First-principles data

We ran HSE06 with spin–orbit coupling on CB electrons in full-Heusler Fe₂TiSi and found that its Seebeck coefficient at 300 K and a carrier concentration of 1e+18 cm⁻³ is -528 uV/K, its Seebeck coefficient at 300 K and a carrier concentration of 1e+19 cm⁻³ is -335 uV/K, its Seebeck coefficient at 300 K and a carrier concentration of 1e+20 cm⁻³ is -179 uV/K and its Seebeck coefficient at 300 K and a carrier concentration of 1e+21 cm⁻³ is -143 uV/K. When holes in CaB12H12 (C2/c) is calculated with HSE06 with spin–orbit coupling (remark: The holes are so heavy that they may hop rather than move in bands, which the calculation assumes), the Seebeck coefficient at 300 K and a carrier concentration of 1e+18 cm⁻³ is 750 uV/K, the Seebeck coefficient at 300 K and a carrier concentration of 1e+19 cm⁻³ is 552 uV/K, the Seebeck coefficient at 300 K and a carrier concentration of 1e+20 cm⁻³ is 354 uV/K and the Seebeck coefficient at 300 K and a carrier concentration of 1e+21 cm⁻³ is 161 uV/K. When p-type transport in ZnS (P3m1) is calculated with r2SCAN with spin–orbit coupling, the Seebeck coefficient at 300 K and a carrier concentration of 1e+18 cm⁻³ is 558 uV/K, the Seebeck coefficient at 300 K and a carrier concentration of 1e+19 cm⁻³ is 362 uV/K, the Seebeck coefficient at 300 K and a carrier concentration of 1e+20 cm⁻³ is 186 uV/K and the Seebeck coefficient at 300 K and a carrier concentration of 1e+21 cm⁻³ is 63 uV/K. When holes in hexagonal SrNiO3 (P63/mmc) is calculated with HSE06 with spin–orbit coupling, the Seebeck coefficient at 300 K and a carrier concentration of 1e+18 cm⁻³ is 695 uV/K, the Seebeck coefficient at 300 K and a carrier concentration of 1e+19 cm⁻³ is 498 uV/K, the Seebeck coefficient at 300 K and a carrier concentration of 1e+20 cm⁻³ is 310 uV/K and the Seebeck coefficient at 300 K and a carrier concentration of 1e+21 cm⁻³ is 173 uV/K. We ran r2SCAN with spin–orbit coupling on holes in ZrCuGeAs (P4/nmm) (remark: The undoped crystal's own electrons and holes change the coefficient by 10 μV/K or more up to 10²¹ per cm³ at 300 K, up to 10²¹ at 600 K and up to 10²¹ at 900 K, and the second set's often at heavier doping and lower temperature too. Those values, of which some even have their sign reversed, hang on the overlap, and on giving electrons and holes the same relaxation time. r2SCAN can close a real gap) and found that its Seebeck coefficient at 300 K and a carrier concentration of 1e+20 cm⁻³ is -9 uV/K. When holes in LiSi2B (P42/nmc) is calculated with HSE06 with spin–orbit coupling, the Seebeck coefficient at 300 K and a carrier concentration of 1e+20 cm⁻³ is 49 uV/K. We ran HSE06 with spin–orbit coupling on p-type transport in BaBiO₂I (Cmcm) and found that its Seebeck coefficient at 300 K and a carrier concentration of 1e+18 cm⁻³ is 655 uV/K, its Seebeck coefficient at 300 K and a carrier concentration of 1e+19 cm⁻³ is 456 uV/K, its Seebeck coefficient at 300 K and a carrier concentration of 1e+20 cm⁻³ is 260 uV/K and its Seebeck coefficient at 300 K and a carrier concentration of 1e+21 cm⁻³ is 85 uV/K.